Crystal; System; Theory; Remark; Result
bilayer of α-In2Se3-type Ga2S3 (fourfold side up) on α-In2Se3-type Ga2S3 (fourfold side down) sliding from AbBcA BcAaB to AbBcA CaBbC stacking; anion positions in capital letters, lowest atomic plane first; DFT (LDA); "not checked against measurements; a change to the β form may be easier than sliding"; "sliding barrier (out of AbBcA BcAaB stacking) 20.52 meV per unit cell; sliding barrier per area (out of AbBcA BcAaB stacking) 1.876 meV/Å²; sliding barrier (out of AbBcA CaBbC stacking) 10.48 meV per unit cell"
a bilayer of α-In2Se3 (fourfold side up) on α-In2Se3 (fourfold side down) sliding from AbBcA BaCcB to AbBcA CbAaC stacking; under a vertical pressure of 0.5 GPa, sites lettered from the bottom, anions in capitals; rev-vdW-DF2; "not checked against measurements; a layer's own planes slip at some shifts, so it may keep its form only by symmetry; sensitive to the choice of valence shells; a change to the β form may be easier than sliding"; "sliding barrier 30.08 meV per unit cell; sliding barrier per area 2.111 meV/Å²"